Computed values

Al10 As2 Ga1 In1 N10 (No. 1), +1% uniaxial deformation along [100] / MACE-MPA-0 (machine-learned potential) / mean atomic volume 13 Å^3/atom
Mg1 Pb1 S1 Se1 (No. 187), biaxially strained by +1.6% in the (0001) plane, cell otherwise fixed / GGA-PBEsol (remark: doubtful) / mean high-frequency relative permittivity 10.49 / polarization-averaged long-wavelength refractive index 3.238